Relaxed structures from a DFT study of the reaction Ta(NMe2)5 → Ta(NMe2)4* + NMe2* (dissociative adsorption) on bare Ge(100), with buckled dimers (p(2×2))

They can include metastable forms and reference structures, such as a clean host or a free molecule. Learned potentials proposed many of the starting structures, and made any amorphous part.

A slab (C10Ge56H46N5Ta), relaxed in r2SCAN+rVV10 with the first 32 atoms held:
118
Lattice="11.3135 0 0 0 11.3135 0 0 0 30" pbc="T T F"
H 3.683 0.842 6.007
H 9.322 0.855 6
H 4.815 1.974 6.007
H 10.459 1.992 6
H 0.855 3.665 6
H 6.498 3.683 6.007
H 1.992 4.802 6
H 7.63 4.815 6.007
H 3.665 6.511 6
H 9.34 6.498 6.007
H 4.802 7.649 6
H 10.472 7.63 6.007
H 0.842 9.34 6.007
H 6.511 9.322 6
H 1.974 10.472 6.007
H 7.649 10.459 6
Ge 2.828 0 6.938
Ge 8.485 0 6.938
Ge 0 2.828 6.938
Ge 5.657 2.828 6.938
Ge 2.828 5.657 6.938
Ge 8.485 5.657 6.938
Ge 0 8.485 6.938
Ge 5.657 8.485 6.938
Ge 1.414 1.414 8.352
Ge 7.071 1.414 8.352
Ge 4.243 4.243 8.352
Ge 9.899 4.243 8.352
Ge 1.414 7.071 8.352
Ge 7.071 7.071 8.352
Ge 4.243 9.899 8.352
Ge 9.899 9.899 8.352
Ge 11.307 0.006 9.765
Ge 8.52 2.791 9.76
Ge 2.79 2.868 9.762
Ge 0.014 5.644 9.753
Ge 5.639 5.672 9.756
Ge 2.872 8.441 9.761
Ge 8.444 8.528 9.761
Ge 5.668 11.302 9.758
Ge 4.237 1.438 11.082
Ge 7.08 4.235 11.075
Ge 9.885 7.084 11.07
Ge 1.444 9.875 11.09
Ge 9.91 1.395 11.254
Ge 1.395 4.263 11.259
Ge 4.259 7.052 11.269
Ge 7.045 9.916 11.264
Ge 8.475 5.668 12.444
Ge 2.85 0.001 12.468
Ge 5.66 2.843 12.471
Ge 0.002 8.469 12.462
Ge 8.479 0.001 12.716
Ge 11.305 2.828 12.704
Ge 2.825 5.654 12.729
Ge 5.658 8.481 12.732
Ge 1.556 1.433 14.026
Ge 7.083 1.566 14.046
Ge 9.738 4.236 14.008
Ge 7.234 7.086 14.045
Ge 9.868 9.735 14.03
Ge 4.197 4.071 14.059
Ge 1.44 7.222 14.068
Ge 4.088 9.862 14.08
Ge 0.696 10.602 14.812
Ge 4.946 0.693 14.884
Ge 6.3 4.993 14.92
Ge 10.62 6.346 14.889
Ge 8.034 3.298 15.59
Ge 3.216 2.389 15.657
Ge 8.909 8.071 15.668
Ge 2.377 8.922 15.682
H 10.444 1.12 16.05
H 8.831 0.663 16.61
C 9.866 0.79 16.931
H 6.085 5.347 16.935
H 10.877 5.569 16.917
H 11.115 3.802 16.999
H 5.892 0.697 17.06
H 10.251 11.114 17.229
H 7.761 5.802 17.369
H 5.652 2.41 17.473
C 10.984 4.688 17.616
H 0.774 1.833 17.812
C 6.817 5.505 17.822
C 5.902 1.439 17.899
N 9.976 1.733 18.015
H 0.599 4.903 18.165
H 7.534 10.709 18.179
H 6.366 6.363 18.342
N 7.18 1.455 18.538
N 9.846 4.586 18.472
H 9.525 6.679 18.547
H 5.087 1.123 18.567
C 11.312 1.679 18.579
N 6.929 4.357 18.624
Ta 8.539 2.998 18.685
H 4.828 4.095 18.791
C 7.517 0.119 19.008
H 0.186 0.693 19.031
C 9.679 5.823 19.221
H 0.137 2.437 19.349
C 5.728 4.171 19.422
H 8.494 0.112 19.489
H 6.77 11.074 19.73
H 10.577 6.043 19.814
H 8.826 5.754 19.895
H 5.792 3.263 20.018
H 5.579 5.02 20.102
N 8.78 2.864 20.662
H 10.62 3.883 20.761
H 7.016 1.778 21.037
C 9.911 3.38 21.414
C 7.849 2.223 21.576
H 10.435 2.567 21.935
H 8.35 1.432 22.151
H 9.578 4.097 22.178
H 7.449 2.948 22.298

A slab (C10Ge56H46N5Ta), relaxed in r2SCAN+rVV10 with the first 32 atoms held:
118
Lattice="11.3135 0 0 0 11.3135 0 0 0 30" pbc="T T F"
H 3.683 0.842 6.007
H 9.322 0.855 6
H 4.815 1.974 6.007
H 10.459 1.992 6
H 0.855 3.665 6
H 6.498 3.683 6.007
H 1.992 4.802 6
H 7.63 4.815 6.007
H 3.665 6.511 6
H 9.34 6.498 6.007
H 4.802 7.649 6
H 10.472 7.63 6.007
H 0.842 9.34 6.007
H 6.511 9.322 6
H 1.974 10.472 6.007
H 7.649 10.459 6
Ge 2.828 0 6.938
Ge 8.485 0 6.938
Ge 0 2.828 6.938
Ge 5.657 2.828 6.938
Ge 2.828 5.657 6.938
Ge 8.485 5.657 6.938
Ge 0 8.485 6.938
Ge 5.657 8.485 6.938
Ge 1.414 1.414 8.352
Ge 7.071 1.414 8.352
Ge 4.243 4.243 8.352
Ge 9.899 4.243 8.352
Ge 1.414 7.071 8.352
Ge 7.071 7.071 8.352
Ge 4.243 9.899 8.352
Ge 9.899 9.899 8.352
Ge 11.309 0.004 9.765
Ge 8.523 2.789 9.758
Ge 2.791 2.868 9.763
Ge 0.015 5.643 9.755
Ge 5.634 5.675 9.752
Ge 2.871 8.442 9.762
Ge 8.444 8.528 9.761
Ge 5.667 11.304 9.763
Ge 4.231 1.438 11.093
Ge 7.074 4.234 11.06
Ge 9.885 7.084 11.069
Ge 1.441 9.872 11.095
Ge 9.916 1.392 11.253
Ge 1.402 4.264 11.262
Ge 4.259 7.053 11.269
Ge 7.048 9.917 11.266
Ge 8.469 5.657 12.427
Ge 5.676 2.84 12.469
Ge 0.011 8.454 12.465
Ge 2.845 11.31 12.481
Ge 11.312 2.826 12.702
Ge 2.833 5.654 12.735
Ge 5.662 8.478 12.732
Ge 8.494 11.306 12.716
Ge 1.558 1.442 14.045
Ge 7.103 1.564 14.042
Ge 9.739 4.246 13.977
Ge 7.247 7.092 14.047
Ge 9.882 9.724 14.028
Ge 4.219 4.081 14.069
Ge 1.441 7.216 14.076
Ge 4.096 9.859 14.085
Ge 0.703 10.605 14.819
Ge 4.971 0.686 14.888
Ge 6.353 4.97 14.87
Ge 10.635 6.322 14.932
Ge 8.077 3.285 15.596
Ge 3.244 2.386 15.658
Ge 8.919 8.068 15.678
Ge 2.382 8.922 15.684
H 10.241 0.78 16.186
H 11.028 3.677 16.738
H 10.86 5.46 16.741
H 8.685 0.408 16.935
H 5.971 0.753 17.003
C 9.748 0.529 17.142
H 5.822 2.497 17.325
H 6.341 5.583 17.271
C 11.026 4.531 17.412
H 0.698 1.779 17.51
H 10.154 10.874 17.475
H 8.08 5.815 17.564
C 5.967 1.534 17.814
H 0.725 4.712 17.804
N 9.984 1.566 18.121
C 7.132 5.615 18.06
H 5.077 1.306 18.418
C 0.093 1.626 18.417
N 10.038 4.448 18.407
H 7.245 10.695 18.536
N 7.173 1.498 18.57
H 5.062 4.165 18.748
H 6.871 6.475 18.694
Ta 8.632 2.937 18.782
N 7.171 4.389 18.802
H 10.039 6.534 18.76
H 0.43 0.677 18.859
H 0.318 2.43 19.118
C 7.303 0.219 19.247
C 10.13 5.584 19.309
C 5.894 4.186 19.469
H 8.255 0.146 19.77
H 11.101 5.597 19.825
H 6.493 0.081 19.978
H 5.887 3.25 20.027
H 9.341 5.555 20.058
H 5.69 5.01 20.167
H 10.192 1.078 20.636
N 8.94 2.767 20.738
H 7.749 4.41 21.3
C 9.767 1.755 21.372
C 8.353 3.627 21.752
H 10.589 2.219 21.935
H 9.176 1.163 22.085
H 7.719 3.048 22.437
H 9.138 4.102 22.356

A slab (C10Ge56H46N5Ta), relaxed in r2SCAN+rVV10 with the first 32 atoms held:
118
Lattice="11.3135 0 0 0 11.3135 0 0 0 30" pbc="T T F"
H 3.683 0.842 6.007
H 9.322 0.855 6
H 4.815 1.974 6.007
H 10.459 1.992 6
H 0.855 3.665 6
H 6.498 3.683 6.007
H 1.992 4.802 6
H 7.63 4.815 6.007
H 3.665 6.511 6
H 9.34 6.498 6.007
H 4.802 7.649 6
H 10.472 7.63 6.007
H 0.842 9.34 6.007
H 6.511 9.322 6
H 1.974 10.472 6.007
H 7.649 10.459 6
Ge 2.828 0 6.938
Ge 8.485 0 6.938
Ge 0 2.828 6.938
Ge 5.657 2.828 6.938
Ge 2.828 5.657 6.938
Ge 8.485 5.657 6.938
Ge 0 8.485 6.938
Ge 5.657 8.485 6.938
Ge 1.414 1.414 8.352
Ge 7.071 1.414 8.352
Ge 4.243 4.243 8.352
Ge 9.899 4.243 8.352
Ge 1.414 7.071 8.352
Ge 7.071 7.071 8.352
Ge 4.243 9.899 8.352
Ge 9.899 9.899 8.352
Ge 11.302 0.008 9.758
Ge 8.523 2.784 9.752
Ge 2.79 2.873 9.764
Ge 0.015 5.653 9.758
Ge 5.646 5.664 9.761
Ge 2.879 8.431 9.757
Ge 8.439 8.533 9.762
Ge 5.66 11.307 9.763
Ge 4.23 1.444 11.095
Ge 7.081 4.205 11.076
Ge 9.874 7.087 11.075
Ge 1.437 9.868 11.065
Ge 9.913 1.398 11.25
Ge 1.41 4.281 11.262
Ge 4.27 7.051 11.273
Ge 7.035 9.917 11.266
Ge 8.47 5.653 12.429
Ge 2.824 11.302 12.447
Ge 5.635 2.853 12.496
Ge 11.309 8.489 12.46
Ge 8.453 0.027 12.706
Ge 11.303 2.854 12.684
Ge 5.667 8.47 12.746
Ge 2.85 5.658 12.752
Ge 1.539 1.453 13.996
Ge 9.751 4.243 14.01
Ge 7.223 6.999 14.022
Ge 9.829 9.764 14.021
Ge 7.115 1.609 14.078
Ge 4.267 4.108 14.098
Ge 1.466 7.255 14.069
Ge 4.091 9.894 14.06
Ge 4.969 0.724 14.827
Ge 10.634 6.372 14.788
Ge 0.626 10.668 14.796
Ge 6.265 5.057 15.267
Ge 3.226 2.36 15.601
H 4.602 7.247 15.568
Ge 8.925 8.023 15.572
Ge 8.138 3.272 15.676
Ge 2.314 9.029 15.652
H 6.083 7.883 16.313
C 5.168 7.325 16.503
H 3.426 5.512 16.585
N 5.464 5.966 17.014
H 5.507 3.194 17.094
H 4.551 7.872 17.215
C 4.133 5.443 17.42
H 4.166 4.409 17.746
H 10.182 6.173 17.735
H 6.647 2.048 17.771
H 9.105 4.762 17.758
H 5.951 9.582 17.931
C 5.97 2.873 18.025
H 7.52 8.768 18.028
H 3.733 6.068 18.231
C 9.545 5.548 18.374
C 6.636 9.048 18.603
H 5.178 2.458 18.669
N 6.69 3.942 18.683
Ta 6.599 5.959 18.95
N 8.52 6.376 18.997
H 8.344 2.729 19.149
H 10.184 5.084 19.137
H 9.713 8.104 19.082
H 4.075 8.772 19.11
N 5.996 7.885 19.207
H 6.936 9.759 19.385
C 7.584 3.327 19.668
C 9.147 7.448 19.756
C 4.76 8.316 19.84
H 7.028 2.662 20.342
H 4.797 3.882 20.342
H 8.094 4.072 20.28
H 4.251 7.478 20.314
H 8.406 8.046 20.281
H 9.848 7.032 20.49
H 4.962 9.081 20.603
N 5.875 5.634 20.785
C 5.016 4.536 21.183
H 4.062 4.917 21.575
H 6.759 7.342 21.64
C 6.175 6.472 21.932
H 5.475 3.937 21.982
H 5.256 6.826 22.42
H 6.744 5.907 22.683

A slab (C10Ge56H46N5Ta), relaxed in r2SCAN+rVV10 with the first 32 atoms held:
118
Lattice="11.3135 0 0 0 11.3135 0 0 0 30" pbc="T T F"
H 3.683 0.842 6.007
H 9.322 0.855 6
H 4.815 1.974 6.007
H 10.459 1.992 6
H 0.855 3.665 6
H 6.498 3.683 6.007
H 1.992 4.802 6
H 7.63 4.815 6.007
H 3.665 6.511 6
H 9.34 6.498 6.007
H 4.802 7.648 6
H 10.472 7.63 6.007
H 0.842 9.34 6.007
H 6.511 9.322 6
H 1.974 10.472 6.007
H 7.648 10.459 6
Ge 2.828 0 6.938
Ge 8.485 0 6.938
Ge 0 2.828 6.938
Ge 5.657 2.828 6.938
Ge 2.828 5.657 6.938
Ge 8.485 5.657 6.938
Ge 0 8.485 6.938
Ge 5.657 8.485 6.938
Ge 1.414 1.414 8.352
Ge 7.071 1.414 8.352
Ge 4.243 4.243 8.352
Ge 9.899 4.243 8.352
Ge 1.414 7.071 8.352
Ge 7.071 7.071 8.352
Ge 4.243 9.899 8.352
Ge 9.899 9.899 8.352
Ge 11.303 0.01 9.756
Ge 8.525 2.788 9.751
Ge 2.787 2.873 9.762
Ge 0.007 5.653 9.763
Ge 5.648 5.665 9.76
Ge 2.882 8.431 9.755
Ge 8.441 8.529 9.764
Ge 5.663 11.301 9.761
Ge 4.231 1.439 11.083
Ge 7.092 4.218 11.077
Ge 9.865 7.083 11.091
Ge 1.441 9.87 11.058
Ge 9.912 1.4 11.248
Ge 1.401 4.276 11.263
Ge 4.269 7.047 11.272
Ge 7.04 9.913 11.269
Ge 0.006 8.488 12.45
Ge 2.824 11.306 12.444
Ge 5.654 2.84 12.465
Ge 8.453 5.666 12.472
Ge 8.463 0.023 12.705
Ge 11.291 2.853 12.693
Ge 2.847 5.65 12.741
Ge 5.664 8.467 12.747
Ge 1.535 1.451 13.997
Ge 4.274 4.08 14.05
Ge 9.739 4.238 14.042
Ge 9.857 9.767 14.012
Ge 7.108 1.6 14.062
Ge 7.206 7.029 14.079
Ge 1.457 7.246 14.059
Ge 4.089 9.882 14.051
Ge 4.964 0.71 14.814
Ge 10.628 6.371 14.807
Ge 0.655 10.656 14.808
Ge 6.235 5.042 15.26
Ge 3.233 2.367 15.579
Ge 8.95 8.058 15.59
Ge 8.107 3.254 15.692
Ge 2.346 8.998 15.652
H 3.717 6.333 15.807
H 5.55 7.785 16.187
H 3.469 4.89 16.814
C 3.891 5.894 16.795
N 5.348 5.867 17.078
C 5.767 7.293 17.142
H 6.686 1.77 17.327
H 6.833 7.384 17.343
H 3.381 6.532 17.522
H 5.069 2.448 17.607
H 8.173 5.285 17.575
H 5.192 7.814 17.912
C 5.985 2.118 18.098
H 9.032 6.595 18.393
C 8.564 5.614 18.543
H 2.115 4.013 18.633
H 5.741 1.252 18.728
H 8.501 2.307 18.83
H 9.347 4.9 18.832
N 6.596 3.197 18.86
Ta 5.698 4.99 19.035
H 2.733 5.581 19.188
C 2.695 4.518 19.416
N 4.031 3.936 19.504
N 7.507 5.708 19.537
H 3.353 1.94 19.613
C 7.762 2.68 19.552
H 6.255 7.914 19.76
H 7.485 1.835 20.2
C 3.929 2.666 20.202
H 8.225 3.444 20.171
H 4.648 8.401 20.33
H 4.912 2.251 20.409
H 2.149 4.402 20.361
N 5.015 6.329 20.415
C 5.483 7.708 20.497
C 8.056 6.103 20.815
H 8.521 7.096 20.757
H 8.84 5.404 21.139
H 3.404 2.793 21.159
H 5.895 7.935 21.489
H 3.878 5.031 21.627
C 4.206 6.065 21.594
H 7.281 6.121 21.579
H 3.323 6.718 21.623
H 4.78 6.27 22.509

A slab (C10Ge56H46N5Ta), relaxed in r2SCAN+rVV10 with the first 32 atoms held:
118
Lattice="11.3135 0 0 0 11.3135 0 0 0 30" pbc="T T F"
H 3.683 0.842 6.007
H 9.322 0.855 6
H 4.815 1.974 6.007
H 10.459 1.992 6
H 0.855 3.665 6
H 6.498 3.683 6.007
H 1.992 4.802 6
H 7.63 4.815 6.007
H 3.665 6.511 6
H 9.34 6.498 6.007
H 4.802 7.649 6
H 10.472 7.63 6.007
H 0.842 9.34 6.007
H 6.511 9.322 6
H 1.974 10.472 6.007
H 7.649 10.459 6
Ge 2.828 0 6.938
Ge 8.485 0 6.938
Ge 0 2.828 6.938
Ge 5.657 2.828 6.938
Ge 2.828 5.657 6.938
Ge 8.485 5.657 6.938
Ge 0 8.485 6.938
Ge 5.657 8.485 6.938
Ge 1.414 1.414 8.352
Ge 7.071 1.414 8.352
Ge 4.243 4.243 8.352
Ge 9.899 4.243 8.352
Ge 1.414 7.071 8.352
Ge 7.071 7.071 8.352
Ge 4.243 9.899 8.352
Ge 9.899 9.899 8.352
Ge -0.001 0.013 9.761
Ge 8.53 2.785 9.76
Ge 2.774 2.879 9.756
Ge 0.004 5.649 9.767
Ge 5.644 5.67 9.755
Ge 2.87 8.444 9.763
Ge 8.45 8.513 9.758
Ge 5.669 11.302 9.756
Ge 4.217 1.441 11.059
Ge 7.11 4.251 11.07
Ge 9.882 7.094 11.105
Ge 1.434 9.88 11.089
Ge 7.056 9.904 11.243
Ge 9.933 1.4 11.263
Ge 1.386 4.263 11.272
Ge 4.251 7.037 11.262
Ge 5.655 2.853 12.412
Ge 2.846 0.008 12.466
Ge 8.523 5.613 12.493
Ge 0.032 8.472 12.478
Ge 11.309 2.833 12.749
Ge 2.794 5.674 12.736
Ge 5.67 8.461 12.698
Ge 8.517 11.275 12.685
Ge 7.072 1.517 13.933
Ge 4.186 4.074 14.027
Ge 7.246 7.098 14.042
Ge 4.099 9.824 14.042
Ge 1.566 1.421 14.063
Ge 9.816 4.286 14.106
Ge 1.35 7.187 14.074
Ge 9.87 9.714 14.067
Ge 4.966 0.649 14.779
Ge 6.294 4.998 14.795
Ge 0.703 10.582 14.837
Ge 10.706 6.263 15.31
Ge 7.978 3.254 15.446
Ge 3.314 2.338 15.642
Ge 2.388 8.889 15.624
Ge 8.894 8.046 15.685
H 1.308 4.312 16.135
H 10.008 1.411 16.415
H 6.888 10.616 16.427
H 8.456 0.038 16.748
H 11.117 2.758 16.67
H 2.142 5.772 16.693
C 1.32 5.07 16.922
N 0.026 5.721 17.014
C 10.591 1.937 17.173
C 7.513 11.062 17.214
H 7.404 6.121 17.405
H 5.12 5.095 17.51
H 0.032 1.241 17.567
H 4.896 0.106 17.675
N 6.85 0.885 17.832
H 1.572 4.564 17.864
H 0.814 7.517 17.88
H 7.721 10.275 17.95
C 0.04 6.749 18.044
H 10.385 7.252 18.094
Ta 7.784 2.568 18.226
H 8.746 5.276 18.177
N 9.754 2.434 18.253
N 6.882 4.303 18.335
C 7.681 5.512 18.279
C 5.582 0.514 18.43
H 4.901 3.609 18.436
C 5.461 4.546 18.402
H 11 4.021 18.845
H 5.095 1.375 18.889
H 0.238 6.289 19.022
H 7.538 6.129 19.176
H 5.728 11.059 19.201
C 10.558 3.109 19.262
H 5.194 5.148 19.281
H 0.058 2.454 19.6
H 8.272 0.371 20.086
H 9.948 3.378 20.124
N 7.611 2.368 20.225
C 8.059 1.13 20.841
H 6.933 4.269 20.78
C 7.274 3.342 21.238
H 8.978 1.287 21.425
H 7.298 0.732 21.526
H 6.481 2.966 21.9
H 8.139 3.574 21.878

A slab (C10Ge56H46N5Ta), relaxed in r2SCAN+rVV10 with the first 32 atoms held:
118
Lattice="11.3135 0 0 0 11.3135 0 0 0 30" pbc="T T F"
H 3.683 0.842 6.007
H 9.322 0.855 6
H 4.815 1.974 6.007
H 10.459 1.992 6
H 0.855 3.665 6
H 6.498 3.683 6.007
H 1.992 4.802 6
H 7.63 4.815 6.007
H 3.665 6.511 6
H 9.34 6.498 6.007
H 4.802 7.649 6
H 10.472 7.63 6.007
H 0.842 9.34 6.007
H 6.511 9.322 6
H 1.974 10.472 6.007
H 7.649 10.459 6
Ge 2.828 0 6.938
Ge 8.485 0 6.938
Ge 0 2.828 6.938
Ge 5.657 2.828 6.938
Ge 2.828 5.657 6.938
Ge 8.485 5.657 6.938
Ge 0 8.485 6.938
Ge 5.657 8.485 6.938
Ge 1.414 1.414 8.352
Ge 7.071 1.414 8.352
Ge 4.243 4.243 8.352
Ge 9.899 4.243 8.352
Ge 1.414 7.071 8.352
Ge 7.071 7.071 8.352
Ge 4.243 9.899 8.352
Ge 9.899 9.899 8.352
Ge 11.296 0.013 9.76
Ge 8.529 2.776 9.766
Ge 2.785 2.879 9.755
Ge 0.015 5.643 9.755
Ge 5.643 5.662 9.756
Ge 2.852 8.456 9.765
Ge 8.461 8.517 9.757
Ge 5.672 11.308 9.762
Ge 4.213 1.438 11.07
Ge 7.087 4.222 11.078
Ge 9.913 7.098 11.084
Ge 1.408 9.884 11.096
Ge 4.258 7.056 11.247
Ge 7.083 9.922 11.247
Ge 9.915 1.385 11.284
Ge 1.379 4.252 11.265
Ge 2.766 0.069 12.431
Ge 8.504 5.655 12.421
Ge 5.649 2.824 12.473
Ge 11.285 8.51 12.5
Ge 0.022 2.8 12.744
Ge 2.828 5.659 12.706
Ge 5.679 8.489 12.674
Ge 8.519 11.253 12.759
Ge 4.144 9.972 13.923
Ge 7.108 1.534 14.041
Ge 9.704 4.21 13.981
Ge 7.204 7.038 14.005
Ge 1.41 7.224 14.021
Ge 1.47 1.309 14.087
Ge 4.153 4.067 14.073
Ge 10.036 9.83 14.144
Ge 4.954 0.74 14.838
Ge 6.305 4.914 14.799
Ge 10.782 6.147 15.085
Ge 2.169 9.249 15.252
Ge 8.964 7.981 15.51
Ge 3.193 2.35 15.632
Ge 8.013 3.266 15.583
Ge 0.367 11.001 15.637
H 3.783 6.99 16.147
H 0.432 3.589 16.243
H 4.96 8.288 16.378
H 2.098 5.393 16.539
C 4.047 7.827 16.799
N 2.957 8.772 16.908
H 10.17 3.755 17.037
N 0.043 5.524 17.02
C 11.218 4.052 17.084
H 1.593 6.975 17.173
C 1.449 5.896 17.263
H 4.26 10.42 17.278
H 6.188 5.874 17.447
H 6.865 7.514 17.384
H 9.496 10.605 17.627
C 3.365 9.916 17.697
H 2.566 10.658 17.748
H 4.3 7.43 17.79
Ta 9.919 6.864 17.872
H 0.355 3.662 17.998
C 6.827 6.601 17.971
H 8.223 9.434 18.036
N 8.152 6.056 18.172
H 1.748 5.583 18.267
N 10.195 8.752 18.333
C 9.201 9.812 18.327
H 0.434 10.149 18.393
H 7.372 4.133 18.486
H 0.945 8.499 18.738
H 3.621 9.6 18.718
H 6.348 6.813 18.938
C 0.143 9.219 18.892
H 9.03 4.328 19.038
C 8.066 4.83 18.964
H 9.123 10.253 19.33
H 0.393 4.663 19.516
N 10.545 6.409 19.758
H 7.707 5.049 19.978
H 0.037 9.411 19.968
C 11.245 5.26 20.293
H 9.45 8.038 20.547
H 10.569 4.603 20.862
C 9.973 7.143 20.88
H 0.723 5.579 20.986
H 9.255 6.517 21.43
H 10.753 7.438 21.595

A slab (C10Ge56H46N5Ta), relaxed in r2SCAN+rVV10 with the first 32 atoms held:
118
Lattice="11.3135 0 0 0 11.3135 0 0 0 30" pbc="T T F"
H 3.683 0.842 6.007
H 9.322 0.855 6
H 4.815 1.974 6.007
H 10.459 1.992 6
H 0.855 3.665 6
H 6.498 3.683 6.007
H 1.992 4.802 6
H 7.63 4.815 6.007
H 3.665 6.511 6
H 9.34 6.498 6.007
H 4.802 7.649 6
H 10.472 7.63 6.007
H 0.842 9.34 6.007
H 6.511 9.322 6
H 1.974 10.472 6.007
H 7.649 10.459 6
Ge 2.828 0 6.938
Ge 8.485 0 6.938
Ge 0 2.828 6.938
Ge 5.657 2.828 6.938
Ge 2.828 5.657 6.938
Ge 8.485 5.657 6.938
Ge 0 8.485 6.938
Ge 5.657 8.485 6.938
Ge 1.414 1.414 8.352
Ge 7.071 1.414 8.352
Ge 4.243 4.243 8.352
Ge 9.899 4.243 8.352
Ge 1.414 7.071 8.352
Ge 7.071 7.071 8.352
Ge 4.243 9.899 8.352
Ge 9.899 9.899 8.352
Ge 11.309 0.012 9.758
Ge 8.528 2.787 9.766
Ge 2.774 2.878 9.757
Ge 0.012 5.646 9.758
Ge 5.644 5.667 9.756
Ge 2.87 8.443 9.766
Ge 8.447 8.521 9.755
Ge 5.666 11.305 9.76
Ge 4.213 1.443 11.068
Ge 7.105 4.251 11.08
Ge 9.888 7.094 11.076
Ge 1.43 9.882 11.088
Ge 9.934 1.394 11.264
Ge 1.386 4.26 11.272
Ge 4.255 7.035 11.266
Ge 7.056 9.91 11.251
Ge 5.653 2.848 12.431
Ge 2.84 0.001 12.471
Ge 8.537 5.636 12.466
Ge 0.022 8.466 12.461
Ge 11.301 2.836 12.746
Ge 2.803 5.664 12.74
Ge 5.675 8.461 12.704
Ge 8.505 11.29 12.702
Ge 7.092 1.557 13.975
Ge 7.238 7.065 14.03
Ge 4.102 9.827 14.041
Ge 1.573 1.444 14.072
Ge 4.189 4.073 14.054
Ge 9.777 4.274 14.077
Ge 1.372 7.211 14.056
Ge 9.897 9.727 14.05
Ge 4.988 0.645 14.787
Ge 6.349 4.922 14.776
Ge 0.728 10.603 14.835
Ge 10.782 6.217 15.268
Ge 8.021 3.25 15.571
Ge 8.961 7.981 15.59
Ge 2.391 8.9 15.627
Ge 3.327 2.327 15.663
H 8.515 0.262 16.103
H 1.391 4.092 16.515
H 2.126 5.71 16.451
H 5.174 6.896 16.551
H 5.997 0.052 16.912
C 1.396 5.094 16.981
N 0.091 5.725 16.983
H 5.464 8.578 16.967
H 9.722 10.816 17.141
C 8.75 11.31 17.142
H 10.374 3.886 17.343
C 5.414 7.568 17.387
H 10.849 9.177 17.409
H 8.837 0.931 17.711
C 10.462 4.915 17.73
H 6.674 5.113 17.695
H 9.467 5.366 17.699
N 7.727 10.459 17.715
C 6.467 11.144 17.89
H 1.751 4.962 18.012
N 6.673 7.195 18.007
H 4.581 7.532 18.1
H 0.416 7.865 18.155
Ta 8.019 8.591 18.272
H 6.607 0.794 18.395
C 11.043 8.691 18.366
C 6.691 5.842 18.517
H 5.763 10.538 18.463
H 10.776 4.84 18.78
N 9.813 8.18 18.958
H 0.213 9.416 19.034
H 7.597 5.661 19.099
H 5.82 5.645 19.156
H 10.798 6.664 20.026
N 7.272 8.928 20.117
C 10.09 7.481 20.2
H 5.631 7.624 20.199
H 8.778 10.369 20.432
H 9.177 7.067 20.629
C 6.131 8.372 20.809
H 10.539 8.163 20.936
C 7.891 9.966 20.924
H 5.399 9.155 21.059
H 7.195 10.798 21.101
H 6.428 7.901 21.758
H 8.194 9.577 21.906

A slab (C10Ge56H46N5Ta), relaxed in r2SCAN+rVV10 with the first 32 atoms held:
118
Lattice="11.3135 0 0 0 11.3135 0 0 0 30" pbc="T T F"
H 3.683 0.842 6.007
H 9.322 0.855 6
H 4.815 1.974 6.007
H 10.459 1.992 6
H 0.855 3.665 6
H 6.498 3.683 6.007
H 1.992 4.802 6
H 7.63 4.815 6.007
H 3.665 6.511 6
H 9.34 6.498 6.007
H 4.802 7.648 6
H 10.472 7.63 6.007
H 0.842 9.34 6.007
H 6.511 9.322 6
H 1.974 10.472 6.007
H 7.648 10.459 6
Ge 2.828 0 6.938
Ge 8.485 0 6.938
Ge 0 2.828 6.938
Ge 5.657 2.828 6.938
Ge 2.828 5.657 6.938
Ge 8.485 5.657 6.938
Ge 0 8.485 6.938
Ge 5.657 8.485 6.938
Ge 1.414 1.414 8.352
Ge 7.071 1.414 8.352
Ge 4.243 4.243 8.352
Ge 9.899 4.243 8.352
Ge 1.414 7.071 8.352
Ge 7.071 7.071 8.352
Ge 4.243 9.899 8.352
Ge 9.899 9.899 8.352
Ge 11.309 0.01 9.757
Ge 8.513 2.804 9.761
Ge 2.784 2.874 9.756
Ge 0.007 5.65 9.765
Ge 5.639 5.671 9.756
Ge 2.876 8.436 9.76
Ge 8.456 8.514 9.761
Ge 5.672 11.295 9.755
Ge 4.23 1.435 11.061
Ge 7.09 4.258 11.089
Ge 9.884 7.087 11.106
Ge 1.428 9.865 11.074
Ge 9.919 1.411 11.239
Ge 1.405 4.274 11.266
Ge 4.255 7.036 11.274
Ge 7.05 9.896 11.251
Ge 5.623 2.868 12.432
Ge 2.834 11.311 12.434
Ge 8.462 5.683 12.491
Ge 0.047 8.456 12.477
Ge 11.308 2.838 12.706
Ge 5.682 8.445 12.724
Ge 8.518 11.29 12.671
Ge 2.808 5.668 12.762
Ge 7.043 1.502 13.939
Ge 1.536 1.406 14.017
Ge 4.205 4.062 14.05
Ge 9.843 4.359 14.012
Ge 9.875 9.724 14.024
Ge 4.082 9.82 14.013
Ge 7.239 7.083 14.108
Ge 1.37 7.189 14.105
Ge 4.917 0.647 14.765
Ge 0.692 10.581 14.82
Ge 6.194 5.053 15.128
Ge 7.981 3.361 15.266
Ge 10.674 6.303 15.284
Ge 3.248 2.318 15.587
Ge 2.4 8.915 15.634
Ge 8.909 8.135 15.683
H 8.85 0.984 16.204
H 0.299 3.703 16.334
H 1.713 4.733 16.622
H 10.482 1.341 16.777
C 0.696 4.49 16.982
N 11.123 5.635 17
H 6.89 0.276 17.119
C 9.475 1.033 17.094
H 4.156 6.006 17.124
N 6.062 5.067 17.167
H 6.233 7.188 17.17
H 4.111 4.238 17.278
H 5.15 0.083 17.407
H 7.761 6.327 17.354
H 9.547 0.019 17.509
C 4.649 5.137 17.581
C 6.704 6.31 17.627
H 1.319 6.985 17.694
C 6.09 0.463 17.834
Ta 7.384 3.192 17.874
C 0.297 6.644 17.924
H 10.954 7.519 17.908
H 0.803 4.074 17.995
N 5.96 1.879 18.133
N 8.945 1.959 18.092
H 9.558 5.068 18.436
H 3.887 1.881 18.474
H 4.579 5.254 18.67
H 6.621 6.397 18.715
H 6.297 11.202 18.746
H 0.308 6.241 18.948
C 4.817 2.132 18.997
H 10.822 2.197 19.037
C 9.799 1.872 19.271
H 4.757 3.182 19.281
N 7.889 4.234 19.444
C 9.065 5.087 19.419
H 9.861 0.831 19.612
H 8.802 6.129 19.639
H 4.888 1.528 19.912
H 9.412 2.478 20.086
H 9.79 4.753 20.172
H 6.366 3.552 20.727
C 7.203 4.25 20.718
H 6.822 5.254 20.948
H 7.89 3.964 21.525
